First-principles data

crystal  symmetry  system  functional  remark  result
MoCl adsorbed on Mo(321) precovered with 7.2 Cl per nm²  -  1.11 nm² cell  r2SCAN+rVV10//rev-vdW-DF2  the same calculation in rev-vdW-DF2 missed its lab check on clean surfaces; the layer rearranges into a higher form than its reference, and a lower one may exist; an adsorbed state may be short-lived  formation energy relative to Mo(s), HCl(g) and H$_2$(g) -0.21 eV; ΔE$_{ads}$ relative to the clean surface (positive = weaker adsorption) 1.78 eV
gas-phase dissociative ionization e⁻ + Sn(OH)(Me-amd) → Sn(OH) + Me-amd⁺ (rearranged) + 2 e⁻  -  Me-amd: N,N'-dimethylacetamidinato  ωB97M-V//ωB97X-D3(BJ)  not checked against measurements  0 K thermochemical threshold energy 11.66 eV
NiSi(111) (Ni/Si termination) with a cyclopentadienyl adlayer  -  surface cell area 1.54 nm²  rev-vdW-DF2  not checked against measurements; the surface itself rearranges; lies above a mixture of thinner and denser layers in rev-vdW-DF2  mean formation energy per adsorbate at 3.2 per nm², against CH$_4$(g) and H$_2$(g) 4.85 eV
K impurity at the Σ7 (321)[-111] symmetric tilt grain boundary of face-centered cubic Au  -  on an Au site at a distance of 1.4 Å from the grain boundary plane, 1 solute atom per 0.95 nm² of boundary  r2SCAN meta-GGA  this method missed its lab check  segregation energy relative to a substitutional site in bulk Au (negative = favorable segregation) -0.93 eV
dissociation of adsorbed SiH$_2$Cl$_2$ into adsorbed SiH$_2$Cl and Cl on the Si/Ti-terminated Ti$_5$Si$_3$(0001) surface  -  -  RPBE//rev-vdW-DF2  its magnetic state may differ from rev-vdW-DF2's; the program warned about an electronic state; the barrier may be too low, as DFT didn't follow the whole path; it probably has a faster way to split  forward activation barrier from the adsorbed reactant 0.06 eV; E$_{TS}$ − E(gas-phase reactant) -1.61 eV
m-HfO$_2$(-111), clean surface  -  etch step PF3(g) → F (on 1 Hf) + PF2 (on 2 Hf and 1 O) (PF3 breaking its P-F bond), 1.31 nm² surface cell  r2SCAN+rVV10  -  difference in zero-point vibrational energy between the product and the separated reactants 0.03 eV
isolated neutral Al–Ga atom pair  -  lowest-energy state found, separate α and β spatial orbitals  scalar-relativistic r2SCAN  -  expectation value of the S² operator with the atoms 0.5 Å apart 0.00; expectation value of the S² operator with the atoms 0.6 Å apart 2.01; expectation value of the S² operator with the atoms 0.7 Å apart 0.00; expectation value of the S² operator with the atoms 0.8 Å apart 2.01; expectation value of the S² operator with the atoms 0.9 Å apart 2.01; expectation value of the S² operator with the atoms 1 Å apart 2.01
the gas-phase dissociative electron attachment e⁻ + GaCpCl2 → GaCpCl⁻ (rearranged) + Cl  -  -  B2GP-PLYP-D3(BJ)//ωB97X-D3(BJ)  not checked against measurements  0 K thermochemical threshold energy 1.27 eV
isolated neutral H–I atom pair  -  pair potential normalized to the Coulomb repulsion of the bare nuclei, lowest electronic state obtained  scalar-relativistic r2SCAN  not checked against measurements  screening function at r = 1.2 Å -6.28e-05; screening function at r = 1.3 Å -0.00308
BeO  P6$_3$mc, #186  intrinsic I$_1$ fault on the (0001) plane, ε$_⊥$ = −3% (tension positive), energies as enthalpies at the resulting constant normal stress  LDA on r2SCAN geometries  -  change in electron potential energy across the fault in the direction of the cation face -0.185 eV
In-Ga-Zn oxide (amorphous, 1:3:6 metal atomic ratio)  -  O atom (bonded to 1 Ga and 3 Zn; 3.61 Å from the defect) at an O vacancy (charge 0; the missing O was bonded to 1 Ga and 3 Zn; nearest metals Zn at 2.1 Å, Zn at 2.1 Å, Zn at 2.5 Å, Ga at 2.6 Å and Ga at 3.1 Å)  r2SCAN meta-GGA  such values missed their lab check; a learned potential made the glass  ¹⁷O quadrupolar coupling constant C_Q 2.79 MHz; asymmetry parameter of the nuclear quadrupole interaction 0.42
gas-phase oxidative addition of HCl to Ru(C$_6$H$_6$) to form RuH(C$_6$H$_6$)Cl  -  -  ωB97M-V//ωB97X-D3(BJ) (ωB97X-V for some structures)  this method missed its lab check on transition metals' reaction enthalpies  reaction enthalpy ΔH$_r$ (298 K) -218.2 kJ mol⁻¹; Gibbs free energy of the products relative to the reactants at 100 °C and 1 bar -168.6 kJ mol⁻¹; Gibbs free energy of the products relative to the reactants at 200 °C and 1 bar -154.7 kJ mol⁻¹; Gibbs free energy of the products relative to the reactants at 300 °C and 1 bar -140.7 kJ mol⁻¹; Gibbs free energy of the products relative to the reactants at 400 °C and 1 bar -126.8 kJ mol⁻¹